CdPb4S5 [I4/mmm], +2% uniaxial strain along [100], other dimensions held by DFT (PBEsol) -> orientationally averaged effective hole mass (harmonic average) 0.219 m_e, strain energy 2.620 meV atom⁻¹, tension-positive uniaxial stress 1.788 GPa
InAl2B2As5 [P1, triclinic], P1 order with 63% unlike pairs by MS-PBEl -> orientationally averaged effective hole mass (harmonic average) 0.397 m_e